Q: What does PBE+D3 give for Ge4S7Se [P3m1] (+3% biaxial strain in the (0001) plane)?
A: The energy relative to the unstrained cell is 16.91 meV/atom and the mean in-plane stress, positive in tension is 4.391 GPa.